First-principles data

barium yttrium oxide Ba2Y2O5 (C2/m), electron trapped by its own lattice distortion by r2SCAN meta-GGA (remark: no self-trapped carrier was found) → trapping energy E_trap 0.00 eV
LaSeCl (Pnma), (001) surface, ending in Cl over La, from the bulk band edges by HSE06 hybrid DFT → EA 3.64 eV
wurtzite-kesterite Cu2ZnSiS4, (010) surface plane, top layer CuZnS2, then SiS, from the bulk band edges by r2SCAN meta-GGA → VBM depth below vacuum 5.39 eV
barium platinum phosphide Ba8Pt3P (R-3m), (0001) surface plane, top layer 4 Ba, then Pt3P by r2SCAN+rVV10 → E_surf 0.29 J/m²
Sc-Co-In compound Sc2CoIn (P4/mmm), paired Co-on-In and In-on-Co antisites, charge: 0 by r2SCAN meta-GGA → energy cost of swapping two nearby atoms 1.16 eV
ZnSnSbP (Cc), (110) surface plane, top layer half a plane of Sb, then Zn, from the bulk band edges by HSE06 hybrid DFT → VBM depth below vacuum 4.70 eV
scandium oxide Sc5O2 (C2/c) by r2SCAN meta-GGA → cell volume per atom 16.7 Å3/atom
barium aluminum telluride BaAl2Te4 (P4/nbm), Er substituting for Ba (Er_{Ba}), at the chemical potential limit most favorable to the defect by r2SCAN+rVV10 with HSE06 band edges → formation energy E_f of the defect with charge +1 for a Fermi level at the top of the valence band -0.48 eV, formation energy E_f of the defect with charge 0 for a Fermi level at the top of the valence band 1.72 eV
WxZr1−xS2 (x = 0.75) (R3m), statistically disordered mixed crystal by r2SCAN+rVV10 → mixing energy 70.3 meV atom⁻¹, regular-solution interaction parameter 1.125 eV per shared site, ρ_calc 6.55 g cm⁻³, unit-cell volume increase over the Vegard value -1.1 %
GdPd2Ge2 (I4/mmm), (001) surface, ending in half a plane of Gd over Ge by r2SCAN meta-GGA → E_vac − EF 3.09 eV
magnesium aluminum selenide Mg2Al2Se5 (P-3m1), (0001) surface plane, top layer Se, then Al by r2SCAN+rVV10 → outward displacement of the outermost Se atoms relative to the slab centre 0.00 Å
c-In2O3, Ga–vacancy defect pair (Ga_{In}–V_{O}) by HSE06 hybrid DFT → pairing energy ((Ga_{In}-V_{O})²⁺ from Ga_{In}⁰ + V_{O}²⁺, > 0 is attractive) 0.50 eV
WZ AlAs, Al vacancy (V_{Al}) by r2SCAN with HSE06 band edges (remark: further charges may be stable) → zero-phonon line energy E_ZPL for capture of an electron by the defect with charge -2 0.89 eV, dFC (electron capture, initial charge state -2) 0.24 eV, avg. phonon energy (e⁻ capture at q = -2) 32 meV, lower bound on the electron–phonon coupling strength (Huang–Rhys S) for electron capture at defect charge -2 7.5, classical ΔEb for nonradiative electron capture at charge -2 0.45 eV, free-to-bound emission peak (radiative electron capture, initial q = -2) 0.65 eV
Zr2CoH5 (P4/ncc), (211) surface, ending in H over H and H by r2SCAN meta-GGA → E_vac − EF 3.94 eV
γ-Mg2GeO4, Li substituting for Mg (Li_{Mg}), at the chemical potential limit most favorable to the defect by r2SCAN with HSE06 band edges (remark: further charges may be stable) → formation energy E_f of the defect with charge 0 for a Fermi level at the top of the valence band 1.69 eV, formation energy E_f of the defect with charge -1 for a Fermi level at the top of the valence band 3.33 eV
Sr8Fe3N8 (C2/m), (010) surface, ending in Sr8Fe3N8 over Sr8Fe3N8 by r2SCAN meta-GGA → E_vac − EF 2.57 eV